Simulation summary

* amorphous ternary oxide containing gallium and zinc in a mole ratio of 2 to 1, O atom (bonded to 2 Ga and 1 Zn; 3.11 Å from the defect) at an O vacancy (charge 0; the missing O was bonded to 2 Ga and 1 Zn; nearest metals Ga at 1.4 Å, Zn at 1.7 Å, Ga at 1.8 Å, Zn at 3.3 Å and Ga at 3.5 Å): r²SCAN (remark: such values missed their lab check; a learned potential made the glass) nuclear quadrupole coupling constant C_Q of ¹⁷O 5.01 MHz, EFG asymmetry parameter η 0.79
* amorphous mixed oxide of indium, gallium and zinc in the atomic proportions 2:1:3, O atom (bonded to 3 In and 1 Zn; 2.82 Å from the defect) at an O vacancy (charge 0; the missing O was bonded to 2 In, 1 Ga and 1 Zn; nearest metals In at 1.7 Å, Zn at 1.9 Å, Ga at 2.1 Å, In at 2.7 Å and Zn at 3.7 Å): r²SCAN (remark: such values missed their lab check; a learned potential made the glass) nuclear quadrupole coupling constant C_Q of ¹⁷O 4.88 MHz, EFG asymmetry parameter η 0.75
* amorphous ternary oxide containing indium and gallium in a mole ratio of 1 to 5, O atom (bonded to 3 Ga; to 1 In and 3 Ga without the defect; 2.74 Å from the defect) at an O vacancy (charge +2; the missing O was bonded to 3 Ga; nearest metals Ga at 2.1 Å, Ga at 2.4 Å, Ga at 3.0 Å, Ga at 3.1 Å and Ga at 3.6 Å): LAK on r2SCAN geometries (remark: such values missed their lab check; a learned potential made the glass; includes a lasting rearrangement of the glass) nuclear quadrupole coupling constant C_Q of ¹⁷O 5.00 MHz
* amorphous In-Ga-Zn oxide (In:Ga:Zn = 3:2:1), O atom (bonded to 2 In, 1 Ga and 1 Zn; 3.34 Å from the defect) at an O vacancy (charge +2; the missing O was bonded to 4 In; nearest metals In at 2.3 Å, In at 2.5 Å, In at 2.6 Å, In at 2.9 Å and In at 3.2 Å): HSE06 on r2SCAN geometries (remark: such values missed their lab check; a learned potential made the glass) nuclear quadrupole coupling constant C_Q of ¹⁷O -2.86 MHz
* amorphous ternary oxide containing indium and zinc in a mole ratio of 2 to 1, O atom (bonded to 3 In and 1 Zn; 3.57 Å from the defect) at an O vacancy (charge 0; the missing O was bonded to 1 In and 3 Zn; nearest metals Zn at 1.9 Å, In at 2.2 Å, Zn at 2.3 Å, Zn at 2.3 Å and In at 3.3 Å): r²SCAN (remark: such values missed their lab check; a learned potential made the glass; includes a lasting rearrangement of the glass; the sign means little, as η is near 1) nuclear quadrupole coupling constant C_Q of ¹⁷O -1.32 MHz, EFG asymmetry parameter η 0.96
* amorphous mixed oxide of indium, gallium and zinc in the atomic proportions 1:4:1, O atom (bonded to 3 Ga and 1 Zn; to 3 Ga without the defect; 3.30 Å from the defect) at interstitial H (charge +1; as a hydroxyl; nearest metals Ga at 2.4 Å, Zn at 2.5 Å, Ga at 3.1 Å, Ga at 3.2 Å and Ga at 3.3 Å): LAK on r2SCAN geometries (remark: such values missed their lab check; a learned potential made the glass; includes a lasting rearrangement of the glass) nuclear quadrupole coupling constant C_Q of ¹⁷O 3.62 MHz
* amorphous ternary oxide containing indium and gallium in a mole ratio of 1 to 1, O atom (bonded to 3 Ga; 2.43 Å from the defect) at interstitial H (charge +1; as a hydroxyl; nearest metals Ga at 2.5 Å, In at 2.6 Å, Ga at 2.6 Å, Ga at 2.7 Å and In at 2.8 Å): LAK on r2SCAN geometries (remark: such values missed their lab check; a learned potential made the glass; includes a lasting rearrangement of the glass) nuclear quadrupole coupling constant C_Q of ¹⁷O 5.87 MHz
* amorphous ternary oxide containing indium and zinc in a mole ratio of 5 to 1, O atom (neighbours In at 2.08 Å (which has 4 O), In at 2.20 Å (5 O), In at 2.23 Å (5 O), In at 2.23 Å (6 O); 2.69 Å from the defect) at an O vacancy holding one H (charge +1; as H on metal; the missing O was bonded to 2 In and 2 Zn; nearest metals Zn at 1.9 Å, In at 2.2 Å, In at 2.3 Å, Zn at 2.7 Å and In at 3.8 Å): HSE06 on r2SCAN geometries (remark: such values missed their lab check; a learned potential made the glass) nuclear quadrupole coupling constant C_Q of ¹⁷O 1.80 MHz, EFG asymmetry parameter η 0.74